First-principles data

When Sc4N2O3 [C2/m] is calculated with r2SCAN meta-GGA (remark: without LO-TO splitting), the top optical phonon is 774 cm-1.